one-shot HSE06 on r2SCAN+rVV10 orbitals and geometries gives a substrate-free ZrO2 film with a thickness of 12 cation layers, cut parallel to the (101) plane of the polar Pca21 crystal (polar axis [001], no adsorbates, faces labeled by the initial (as-cut) polarization direction) (remark: not checked against measurements; the film left that phase as it relaxed, and what it became depends on the search) a surface excess energy per unit area relative to the parent crystal, averaged over both sides of 1.555 J m⁻².